[transition-state theory on optB88-vdW//r²SCAN+rVV10 (no better than guessing on published processes)] bare TiN(100) versus amorphous Si3N4 with 4.3 NH2 and 4.3 NH per nm², initial uptake of RuO4 after the inhibitor butylamine (100 Pa; a layer with a one-molecule gap in each cell wherever it stays), precursor at 10 Pa (remark: r2SCAN+rVV10 missed its lab check on sticking probabilities; first steps on ideal surfaces, not a film's selectivity; one patch of a glass that a learned potential made; the slab has a lower form; this approach missed its lab check on selectivity; uptake on Si3N4 is rough; uptake on TiN(100) is rough): base-10 logarithm of the TiN(100)-to-Si₃N₄ uptake rate ratio at 150 °C = 4.8, base-10 logarithm of the TiN(100)-to-Si₃N₄ uptake rate ratio at 250 °C = 4.7